Compound; System; Method; Remark; ¹¹⁵In quadrupolar coupling constant C_Q [MHz]
amorphous InGaZnO4 generated with a cooling rate of 3 K/ps; "In atom (bonded to 5 O and 1 H; to 6 O without the defect; 1.98 Å from the defect) at an O vacancy holding two H (charge 0; as two H on metals; the missing O was bonded to 2 In and 1 Ga; nearest metals Ga at 1.9 Å, In at 2.0 Å, In at 2.5 Å, Zn at 3.1 Å and Ga at 3.4 Å)"; LAK on r²SCAN geometries; "such values missed their lab check, which had only other elements; a learned potential made the glass"; -147